| compound | space group | case | theory | remark | average electron effective mass [m0] | experiment |
|---|---|---|---|---|---|---|
| Hf3ZrS6Se2 | Pm | +1.5% biaxial strain in the (001) plane | LDA | - | 0.45 | - |
| Zn₂SSe | P3m1, trigonal | - | LAK | - | 0.19 | - |
| BaPb₂Ti₃O₉ | Cmmm, orthorhombic | - | r²SCAN | doubtful | 0.69 | - |
| Y₂Sc₂GaN₅ | R3m, rhombohedral | on the lattice of Y2Sc2InN5 | PBEsol | - | 0.29 | - |
| Rb₂SnF₆ | P3̄, trigonal | +5.4% shear strain between [0001] and [1-100] | LDA | - | 0.61 | - |
| SnPbSi2O8 | Pm | - | TPSS | - | 0.29 | - |
| Cs₃LiGe₄ | Pnma, orthorhombic | - | mBJ | - | 0.66 | - |
| CsRbSn₂Cl₆ | P4/mmm, tetragonal | - | PBEsol | - | 0.13 | - |
| Mg4HfN4 | P-43m | - | TPSS | - | 0.33 | - |
| zinc-blende BP | F4̄3m, cubic | - | TASK | - | 0.29 | electron mass = 0.67 m_e (zincblende, 300 K) |
| HfSnS4 | P-3m1 | - | LDA | - | 0.42 | - |
| Hf₃SnO₈ | C222, orthorhombic | - | PBEsol | - | 0.73 | - |